| Crystal | Symmetry | Case | Theory | Average volume per atom [A^3/atom] |
|---|---|---|---|---|
| monoclinic Mg₂GeSnO₆ | Cc | biaxial ε∥ = +1.5%, (100) plane | DFT (PBE) | 13.5 |